Computed values

orthorhombic CrSn [P212121]; r²SCAN; cell length a: 5.358 angstrom; b lattice parameter: 5.424 angstrom; unit cell dimension c: 5.455 angstrom; mass density: 7.153 g/cm3; average nearest-neighbour interatomic distance: 2.767 angstrom